DFT results

crystal & space group & functional & Reuss bulk modulus at 300 K by PBEsol [GPa] \\
\hline
ScZrGaN & P6$_3$mc & PBEsol, Reuss's bound at 300 K & 129 \\
V5P3 & P63/mcm & PBEsol, Reuss's bound at 300 K & 209.9 \\
HfZr$_5$ & P$\bar{6}$2m & PBEsol, Reuss's bound at 300 K & 99.3 \\
PbNbS$_2$ & P6$_3$/mmc & PBEsol, Reuss's bound at 300 K & 75.4 \\